Simulation summary

Formula; Symmetry; Case; Functional; Remark; Result
CaAg10Zn2 (110) surface; Fmmm; -; r2SCAN meta-GGA; -; work function 3.95 eV
monoclinic AgO; -; wavelength: 589; HSE06 with independent particles, at long wavelengths; -; "long-wave refractive index by independent particles on HSE06's bands 3.04; long-wave birefringence by independent particles on HSE06's bands 0.830"
Cu11V6O26; P-1; gap: HSE06, wavelength: 589, thickness: 500; r2SCAN+U with independent particles and HSE06's gap; -; "spread of the onset of absorption between polarisations 0.13 eV; absorption coefficient at 589 nm 0.00 per μm; limiting solar efficiency of a film 500 nm thick 2.3 %; electronic permittivity by independent particles 4.79; Abbe number 15.6"
Sc3TiN4; Pm-3m; -; r2SCAN meta-GGA; -; volume 10.8 Å³ per atom
Ca2AgCoN2; Pmmm; -; HSE06 hybrid DFT; -; computed band gap 1.05 eV
CaSO3; R-3; temperature: 300; Boltzmann equation in the hybrid HSE06; -; "mean lattice thermal conductivity at 300 K by the Boltzmann equation in HSE06 1.99 W/(m K); lattice thermal conductivity in its worst direction at 300 K by the Boltzmann equation in HSE06 1.81 W/(m K); ratio of the best direction's lattice thermal conductivity to the worst's at 300 K by the Boltzmann equation in HSE06 1.29; mean width of the phonons, as a share of their frequency, at 300 K by the Boltzmann equation in HSE06 3.33 %; share of the lattice thermal conductivity that is tunnelling between modes at 300 K by the Boltzmann equation in HSE06 25.81 %"
MgScAlO4; R3m; -; r2SCAN meta-GGA; -; lattice thermal conductivity in its best direction at 300 K by the Boltzmann equation in r2SCAN 25.94 W/(m K)
BaNiS2; P4/nmm; -; Meep, on r2SCAN+rVV10; -; "wire-grid extinction ratio at 365 nm 9.0 dB; wire-grid transmittance at 365 nm 78 %"
Ag2CdGeO4; Pmn21; wavelength: 1000; HSE06 hybrid DFT; -; "refractive index at 1000 nm on HSE06's bands 2.03; birefringence at 1000 nm on HSE06's bands 0.059"
BiRhS; P213; -; HSE06+D3; -; energy of formation -0.68 eV per atom
ScAsS; P21/m; -; HSE06 with spin-orbit coupling; -; band gap by HSE06 with spin-orbit coupling 0.00 eV
LuSnSbO6; P312; -; Boltzmann equation in r2SCAN; -; "share of the lattice thermal conductivity that is tunnelling between modes at 300 K by the Boltzmann equation in r2SCAN 1.16 %; ratio of the lattice thermal conductivity in r2SCAN at 300 K in the best direction to that in the worst 1.19; lattice thermal conductivity in r2SCAN at 300 K in the worst direction 12.86 W/(m K); mean width of the phonons, as a share of their frequency, in r2SCAN at 300 K 0.8 %; mean lattice thermal conductivity at 300 K by the Boltzmann equation in r2SCAN 14.51 W/(m K)"
Al3BN4; Pmn21; -; r2SCAN meta-GGA; -; "shear modulus 158 GPa; Young's modulus 389 GPa"
Ca3Ga3SbSi2O14; P321; -; r2SCANh; without LO-TO splitting; top optical phonon 1009 cm⁻¹
Pb2TiO(AsO4)2; C2/c; gap: own; MPB, on r2SCAN with the gap of HSE06; -; shortest wavelength at which a waveguide's dispersion is anomalous 716 nm
ZnNiAs2O7; P21/c; -; r2SCAN+U; -; "shear modulus 44 GPa; Young's modulus 118 GPa"